DFT results

| Formula | System | Theory | Remark | Result |
|---|---|---|---|---|
| hydrogen-terminated Si(111) surface | reaction SiHCl(g) + H* → SiH2Cl* (insertion in a surface bond) at a surface Si atom, in-plane supercell area of 1.15 nm² | transition-state theory on HSE06-D3(BJ)//r2SCAN+rVV10 with a ωB97M-V cluster correction | not checked against measurements | lg(r/s⁻¹) per vacant site for reaction from the gas phase at 400 °C and 1 Torr 4.4; lg(r/s⁻¹) per vacant site for reaction from the gas phase at 600 °C and 1 Torr 3.8; lg(r/s⁻¹) per vacant site for reaction from the gas phase at 800 °C and 1 Torr 3.5; lg(r/s⁻¹) per vacant site for reaction from the gas phase at 1000 °C and 1 Torr 3.3; log_10 k(400 °C) for barrier crossing by the adsorbed reactant (k in s⁻¹) 12.2; log_10 k(600 °C) for barrier crossing by the adsorbed reactant (k in s⁻¹) 12.3 |
| F-covered Si0.5Ge0.5(100) surface (2×1, 1 F on each dimer atom) | etch step (*Ge)(*Si)SiF2 + HF(g) → (*Ge)SiF3 + *SiH (HF breaking the Si-Si back bond; once the site has reacted with 1 F2), at the Si that starts bonded to F at 1.59, F at 1.59, Si at 2.34 and Ge at 2.38 Å, whose 2.34 Å bond breaks, 1.22 nm² cell | transition-state theory on HSE06-D3(BJ)//r2SCAN+rVV10 with a ωB97M-V cluster correction | r2SCAN+rVV10 missed its lab check on barriers; one random arrangement of the alloy | log10 of the rate of passage through the TS in s⁻¹ per free site from the gas-phase reactant at 1 Torr and 25 °C -17.8; log10 of the rate of passage through the TS in s⁻¹ per free site from the gas-phase reactant at 1 Torr and 250 °C -9.2; log10 of the rate of passage through the TS in s⁻¹ per free site from the gas-phase reactant at 1 Torr and 600 °C -4.5; log10 of the forward rate constant (s⁻¹) at 25 °C, starting from the adsorbed reactant -14.2; log10 of the forward rate constant (s⁻¹) at 250 °C, starting from the adsorbed reactant -2.9; log10 of the forward rate constant (s⁻¹) at 600 °C, starting from the adsorbed reactant 3.2 |
| amorphous SiO2 surface with 4.1 OH nm⁻² | etch step (*O)3SiF + H2O(g) → (*O)2SiF(OH) + *OH (H2O breaking the Si-O back bond), initial first coordination shell of one Si: F at 1.59 Å and O at 1.60, 1.63, 1.63 Å, in-plane cell area 1.45 nm² | transition-state theory on HSE06-D3(BJ)//r2SCAN+rVV10 | r2SCAN+rVV10 missed its lab check on barriers; one patch of a glass that a learned potential made; one site of one small amorphous model; the reference surface relaxed to a lower form; the surface is metastable, as it has a lower form | lg(r/s⁻¹) per free surface site at 250 °C, starting from the gas at a pressure of 1 Torr -6.3; lg(r/s⁻¹) per free surface site at 600 °C, starting from the gas at a pressure of 1 Torr -3.2; base-10 logarithm of the forward rate constant in s⁻¹ at 25 °C, with the adsorbed state as the initial state -12.4; base-10 logarithm of the forward rate constant in s⁻¹ at 250 °C, with the adsorbed state as the initial state -2.1; base-10 logarithm of the forward rate constant in s⁻¹ at 600 °C, with the adsorbed state as the initial state 3.4 |
| pristine rutile TiO2(110) | etch step CH2F2(g) → CH2F (on 1 O and 1 Ti) + F (on 1 Ti) (CH2F2 breaking its C-F bond), surface area of 1.15 nm² per cell | transition-state theory on ωB97M-V//r2SCAN+rVV10 | not checked against measurements; sensitive to the slab's thickness | lg(r/s⁻¹) per free surface site at 250 °C, starting from the gas at a pressure of 1 Torr -7.4; lg(r/s⁻¹) per free surface site at 600 °C, starting from the gas at a pressure of 1 Torr -3.7; base-10 logarithm of the forward rate constant in s⁻¹ at 25 °C, with the adsorbed state as the initial state -15.0; base-10 logarithm of the forward rate constant in s⁻¹ at 250 °C, with the adsorbed state as the initial state -3.1; base-10 logarithm of the forward rate constant in s⁻¹ at 600 °C, with the adsorbed state as the initial state 3.3 |
| β-Si3N4(0001) terminated with 6.0 NH2 and 6.0 NH groups per nm² | reaction N-H* + AlMe2Cl → N-AlMeCl* + CH4 (first ligand exchange), A = 1.50 nm² per surface cell | transition-state theory on ωB97M-V//r2SCAN+rVV10 | r2SCAN+rVV10 missed its lab check on barriers | log rate (base 10, s⁻¹ per free site) with the gas at 1 Torr as the initial state, at 400 °C 1.0; base-10 logarithm of the rate constant (s⁻¹) at 100 °C, with the adsorbed state as the initial state -6.6; base-10 logarithm of the rate constant (s⁻¹) at 200 °C, with the adsorbed state as the initial state -2.4; base-10 logarithm of the rate constant (s⁻¹) at 300 °C, with the adsorbed state as the initial state 0.3; base-10 logarithm of the rate constant (s⁻¹) at 400 °C, with the adsorbed state as the initial state 2.2 |
| otherwise H-covered Si(001)-2×1, with one C atom in the nearest like top site that isn't bonded to the site | reaction SiH2Cl2(g) → SiH2Cl* + Cl* (dissociative adsorption) at the two atoms of one dimer (bare Si and bare Si), 2.36 nm² cell | transition-state theory on r2SCAN+rVV10 | this method missed its lab check on barriers | log rate (base 10, s⁻¹ per free site) with the gas at 1 Torr as the initial state, at 400 °C 2.9; log rate (base 10, s⁻¹ per free site) with the gas at 1 Torr as the initial state, at 600 °C 2.6; log rate (base 10, s⁻¹ per free site) with the gas at 1 Torr as the initial state, at 800 °C 2.5; log rate (base 10, s⁻¹ per free site) with the gas at 1 Torr as the initial state, at 1000 °C 2.4; base-10 logarithm of the rate constant (s⁻¹) at 400 °C, with the adsorbed state as the initial state 10.8; base-10 logarithm of the rate constant (s⁻¹) at 600 °C, with the adsorbed state as the initial state 11.0 |
| chlorinated monoclinic HfO2(-111) surface at a Cl coverage of 9.2 nm⁻² | ligand transfer Cl* + Hhfac → hfac* + HCl, which hands hfac to a top Hf atom (originally bonded to 4 O and 3 Cl), surface area of 1.31 nm² per cell | transition-state theory on HSE06-D3(BJ)//r2SCAN+rVV10 | r2SCAN+rVV10 missed its lab check on barriers; a lower path may exist; includes the strain of a crowded layer; the saddle may be that of another motion | lg(r/s⁻¹) per free surface site at 150 °C, starting from the gas at a pressure of 1 Torr -10.6; lg(r/s⁻¹) per free surface site at 250 °C, starting from the gas at a pressure of 1 Torr -8.6; lg(r/s⁻¹) per free surface site at 350 °C, starting from the gas at a pressure of 1 Torr -7.2; base-10 logarithm of the forward rate constant in s⁻¹ at 150 °C, with the adsorbed state as the initial state -3.5; base-10 logarithm of the forward rate constant in s⁻¹ at 250 °C, with the adsorbed state as the initial state -0.4; base-10 logarithm of the forward rate constant in s⁻¹ at 350 °C, with the adsorbed state as the initial state 1.6 |
| clean Re(0001) surface | etch step SF6(g) → 3 F (each on 1 Re) + SF3 (near the surface, with no covalent bond to it), where the SF3 is held as a cation (SF6 breaking its S-F bond), surface area of 1.05 nm² per cell | transition-state theory on r2SCAN+rVV10 | not checked against measurements | lg(r/s⁻¹) per free surface site at 250 °C, starting from the gas at a pressure of 1 Torr 4.3; lg(r/s⁻¹) per free surface site at 600 °C, starting from the gas at a pressure of 1 Torr 4.3; base-10 logarithm of the forward rate constant in s⁻¹ at 25 °C, with the adsorbed state as the initial state 10.4; base-10 logarithm of the forward rate constant in s⁻¹ at 250 °C, with the adsorbed state as the initial state 11.6; base-10 logarithm of the forward rate constant in s⁻¹ at 600 °C, with the adsorbed state as the initial state 12.3 |
| Cl-terminated Si(001)-(2×1) with one subsurface P atom directly below the reaction site | reaction GeH4(g) + Cl* → H* + GeH3Cl(g) (exchange with a surface group; the two bonds swap partners) at a surface Si atom, A = 2.36 nm² per surface cell | transition-state theory on HSE06-D3(BJ)//r2SCAN+rVV10 | not checked against measurements; a lower path may exist; its electronic state is in doubt | log rate (base 10, s⁻¹ per free site) with the gas at 1 Torr as the initial state, at 400 °C -7.6; log rate (base 10, s⁻¹ per free site) with the gas at 1 Torr as the initial state, at 600 °C -5.0; log rate (base 10, s⁻¹ per free site) with the gas at 1 Torr as the initial state, at 800 °C -3.3; log rate (base 10, s⁻¹ per free site) with the gas at 1 Torr as the initial state, at 1000 °C -2.1 |
| adsorbate-free Si0.75Ge0.25(001)-(2×1) with its in-plane lattice constrained to that of Si (−1.0%) | reaction Si2H6(g) → Si2H5* + H* (dissociative adsorption; Si2H5 goes to the Ge atom and H to the Si atom) at the two atoms of one dimer (bare Si and bare Ge), A = 2.36 nm² per surface cell | transition-state theory on RPBE//r2SCAN+rVV10 | r2SCAN+rVV10 missed its lab check on barriers; one random arrangement of the alloy | log rate (base 10, s⁻¹ per free site) with the gas at 1 Torr as the initial state, at 400 °C -2.8; log rate (base 10, s⁻¹ per free site) with the gas at 1 Torr as the initial state, at 600 °C -1.9; log rate (base 10, s⁻¹ per free site) with the gas at 1 Torr as the initial state, at 800 °C -1.3; log rate (base 10, s⁻¹ per free site) with the gas at 1 Torr as the initial state, at 1000 °C -0.8 |
| clean Pd(111) surface | etch step CH3F(g) → CH3 (on 1 Pd) + F (on 3 Pd) (CH3F breaking its C-F bond), surface area of 1.05 nm² per cell | transition-state theory on RPBE//r2SCAN+rVV10 | not checked against measurements; its electronic state is in doubt | lg(r/s⁻¹) per free surface site at 25 °C, starting from the gas at a pressure of 1 Torr -31.5; lg(r/s⁻¹) per free surface site at 250 °C, starting from the gas at a pressure of 1 Torr -16.5; lg(r/s⁻¹) per free surface site at 600 °C, starting from the gas at a pressure of 1 Torr -8.2 |
| hydroxylated (010) surface of β-Ga2O3 with terminal and bridging OH densities of 5.8 and 5.8 nm⁻², respectively | reaction O-GaEt2* + H2O → O-GaEt(OH)* + C2H6 (co-reactant's ligand exchange; following O-H* + GaEt3 → O-GaEt2* + C2H6; the grafted Ga is bonded to one O and one OH of the surface), A = 1.37 nm² per surface cell | transition-state theory on HSE06-D3(BJ)//r2SCAN+rVV10 | r2SCAN+rVV10 missed its lab check on barriers; a higher saddle may lie on the way; a lower path may exist; the barrier may be largely the molecule's release from another site | log rate (base 10, s⁻¹ per free site) with the gas at 1 Torr as the initial state, at 100 °C -7.0; log rate (base 10, s⁻¹ per free site) with the gas at 1 Torr as the initial state, at 200 °C -5.1; log rate (base 10, s⁻¹ per free site) with the gas at 1 Torr as the initial state, at 300 °C -3.9; log rate (base 10, s⁻¹ per free site) with the gas at 1 Torr as the initial state, at 400 °C -3.0; base-10 logarithm of the rate constant (s⁻¹) at 100 °C, with the adsorbed state as the initial state -5.3; base-10 logarithm of the rate constant (s⁻¹) at 200 °C, with the adsorbed state as the initial state -1.5 |